Computed values

Fe7Ir (No. 139), neutral V_Fe center (site 3 of 3), calculated in a cell of 32 atoms / MS0 / electronic density of states near the Fermi level (within about 0.4 eV) 0.816 states/eV per atom / spin polarization ratio near the Fermi energy -5.55 % / total spin magnetic moment of the cell 74.52 μB / largest on-site spin moment 2.872 μB
Ti4NbMo3C4 (R3m) / DFT (LDA) / electronic density of states near the Fermi level (within about 0.4 eV) 0.820 states/eV per atom
TiNiGe2 (P4/nmm), (101) surface, 10.1 Å film / r2SCAN+rVV10 / surface energy γ 1.86 J/m^2
In3GaSe2S2 (No. 6) / DFT (LDA) / hole effective mass (harmonic mean over directions) 0.170 m₀
Hf2ZrS3Se3 (No. 157) / r2SCAN+D3(BJ) / conduction-band effective mass 0.60 m₀
Sn3O4 (P21/c), Ti substituting for Sn (6-fold site), 1 in 12 / r2SCAN+rVV10 / substitution energy -4.05 eV
TaW7 (No. 200), Zr_Ta center, 1/8 substitution / hybrid DFT (HSE06) / substitution energy 1.40 eV
TaGeTe4 (No. 36) / r2SCAN+D3(BJ) / electronic density of states near the Fermi level (within about 0.4 eV) 0.375 states/eV per atom
AsP (No. 156), two-dimensional crystal, layer count 1 / v2-sregTM (remark: doubtful) / ionisation energy 6.26 eV
MgGa2SnN4 (No. 121), Ge_Sn center, 1/4 substitution / hybrid DFT (HSE06) / calculated max. energy gap near E_F 2.647 eV / calculated gap between the highest occupied and lowest unoccupied levels 2.647 eV
CaMgIn (No. 139), neutral V_In center, relative to the pure elements, supercell of 30 atoms / DFT-PBEsol / E_f 1.06 eV
Nb2S (P4/nmm) / DFT (LDA) / calculated band gap E_g 0.00 eV